Simulation summary

monoclinic HfO2(-111) hydroxylated to 2.3 bridged and 2.3 terminal OH groups/nm², surface O atom (bonded to 2 Hf; 0.7 Å below the adsorbate-free surface's top heavy atom) beside the adsorbed product of the step O-H* + (O)2Hf(C5H5)(NMe2)* → (O)3Hf(C5H5)* + HNMe2 (earlier: HfCp(NMe2)3 binds at O-H and loses NMe2 as HNMe2, then the grafted group loses NMe2 as HNMe2 to another O-H), coverage 0.76 per nm² by r2SCAN on r2SCAN+rVV10 geometries (remark: the product may have lower forms) => ground-state partial charge on O from Bader analysis -1.20 e, final-state Bader charge of O, including the core-hole charge -0.72 e
alpha-quartz SiO2 (P3221), Mg on Si's site next to P on Si's site, charge -1 by DFT-r2SCAN => atoms-in-molecules (AIM) charge of one oxygen atom 0.7 Å from the defect's center -1.51 e, atoms-in-molecules (AIM) charge of one oxygen atom 2.3 Å from the defect's center -1.58 e, atoms-in-molecules (AIM) charge of one oxygen atom 2.4 Å from the defect's center -1.58 e, atoms-in-molecules (AIM) charge of one oxygen atom 2.6 Å from the defect's center -1.58 e, atoms-in-molecules (AIM) charge of one oxygen atom 2.8 Å from the defect's center -1.58 e, atoms-in-molecules (AIM) charge of one oxygen atom 2.9 Å from the defect's center -1.60 e
amorphous Al2O3 with 7.2 OH groups/nm², surface O atom (bonded to H and Al, and to Ga of the adsorbate; level with the adsorbate-free surface's top heavy atom) beside intact adsorbed GaMe3, coverage 0.90 per nm² by r2SCAN on r2SCAN+rVV10 geometries (remark: one small patch, and a learned potential made the glass; the surface is metastable, as it has a lower form; a bond of the surface opens) => ground-state partial charge on O from Bader analysis -1.43 e, final-state Bader charge of O, including the core-hole charge -1.01 e